| crystal | functional | remark | log10 of an upper bound on the high-pressure rate constant in s⁻¹ at 200 °C | log10 of an upper bound on the high-pressure rate constant in s⁻¹ at 300 °C | log10 of an upper bound on the high-pressure rate constant in s⁻¹ at 400 °C |
|---|---|---|---|---|---|
| the gas-phase reaction Re(CO)4 → Re(CO)3 + CO | a collision-limit estimate on ωB97M(2)//PBE0-D3(BJ) | not checked against measurements | -4.3 | -0.4 | 2.4 |
| the gas-phase reaction PH2Me → PH2 + Me | a collision-limit estimate on r2SCAN-D4//PBE0-D3(BJ) | not checked against measurements | -12.4 | -7.1 | -3.4 |